Task: estimate the PBEsol result for scandium incorporated on the yttrium sublattice (Sc_{Y}) in YIrGa (space group Pnma, orthorhombic) (substitution level 1/8).
Answer: density of electronic states g(E) within roughly 0.4 eV on either side of the Fermi level 0.571 states/eV per atom

Q: What does HSE06 give for nitrogen incorporated on the oxygen sublattice (N_{O}) in Sn2OF5 (space group C2/m, monoclinic) (substitution level 1/4) (remark: doubtful: it includes the strain energy of another functional's geometry)?
A: The substitutional energy is 5.08 eV.

Task: estimate the vdW-DF3-opt1 result for the (100) surface of SrAuZn3 (space group I4mm) (8.5 Å film).
Answer: work function Φ 3.57 eV

Task: estimate the PBEsol result for the (10-10) surface of RuIr3 (space group R-3m) (7.8 Å film).
Answer: density of electronic states g(E) within roughly 0.2 eV on either side of the Fermi level 1.235 states/eV per atom

Task: estimate the HSE06 result for the (010) surface of Mg3In2Ga (space group Cmmm) (20.4 Å film).
Answer: density of electronic states g(E) within roughly 0.2 eV on either side of the Fermi level 0.356 states/eV per atom

Task: estimate the MS-B86bl result for Pb3Sn3S4TeSe (space group Cm, monoclinic) (remark: doubtful: it includes the strain energy of another functional's geometry).
Answer: ΔH_mix relative to Pb3Sn3S4Se2 (P3m1) and Pb3Sn3S4Te2 (P3m1) 3.707 meV/atom

Task: estimate the DD-r²SCANH result for CaSn2O3 (space group Pnma, orthorhombic).
Answer: computed widest DOS gap near the Fermi level EF 2.644 eV and computed electronic gap between occupied and empty levels 2.644 eV

Task: estimate the PBEsol result for a neutral zinc vacancy (V_{Zn}) in Fe4ZnGaC2 (space group P-6m2, hexagonal) (32-atom cell, chemical potentials of the pure elements).
Answer: formation enthalpy 1.81 eV

Task: estimate the HSE06 result for thallium(I) hexafluoroantimonate (space group C2/m, monoclinic) (remark: doubtful: it includes the strain energy of another functional's geometry).
Answer: enthalpy of formation -2.36 eV per atom

Task: estimate the N12 result for a (010)-oriented surface of Au5Sn2Sb2 (space group C2/m, monoclinic) (film thickness 8.9 Å) (remark: doubtful: the cells may differ in a second way, such as a distortion that only some of them made, so their differences needn't come from the stated change).
Answer: work function Φ 4.17 eV

Q: What does HSE12 give for a (110) surface slab of KNa2P (~8 Å thick, indexed on the ordered crystal's axes)?
A: The computed Eg is 0.80 eV.

Task: estimate the PBEsol result for a (010)-oriented surface of Sc3SiSe2 (space group Immm, orthorhombic) (film thickness 10.8 Å).
Answer: work function Φ 3.63 eV